compound; symmetry; theory; result
Na2SrSn4; C2/c; DFT-r2SCAN; density of states at the Fermi level 0.081 per eV per atom
HfTi4Nb2; R-3m; DFT-r2SCAN; density of states at the Fermi level 1.13 per eV per atom
Ta2Co3Ni3; Pmmm; DFT-r2SCAN; "σ_abs/V for a small spherical nanoparticle in water at λ = 400–700 nm 7.1 μm²/μm³; σ_abs/V for a small spherical nanoparticle in water at λ = 700–1350 nm 2.2 μm²/μm³"
TaW3Mo4; Pmmm, #47; DFT-r2SCAN; "⟨q_Bader⟩(Ta) 0.70 e; ⟨q_Bader⟩(W) -0.11 e; ⟨q_Bader⟩(Mo) -0.09 e"
LaMgPtGe2; I-4m2; DFT-r2SCAN; N(EF) including spin-orbit coupling 0.26 per eV per atom
CsNaHg2F8; P-1, #2; DFT-r2SCAN; ΔHf -1.88 eV/atom
Mn2TiSb; Fm-3m, #225; DFT-r2SCAN; "450 nm reflectance 51 %; 550 nm reflectance 55 %; 633 nm reflectance 56 %; 650 nm reflectance 55 %"
Au4GaSn2Sb; P2/m, #10; DFT-r2SCAN; "real dielectric function ε1(633 nm) -24; imaginary relative permittivity (2nk) at 633 nm 23"